Q: What does r2SCAN give for orthorhombic Mn2AlTe4 in Pnma, no. 62?
A: The bulk modulus B0 is 43 GPa.

Task: estimate the r2SCAN result for orthorhombic Zr4Co7Ga in Amm2, no. 38.
Answer: bulk modulus B0 153 GPa

Q: What does r2SCAN give for CeCoGa in Pnma?
A: The bulk modulus B0 is 70 GPa.

Q: What does r2SCAN+U give for triclinic MgV2Si4O10(OH)F in P1, no. 1?
A: The bulk modulus B0 is 60 GPa.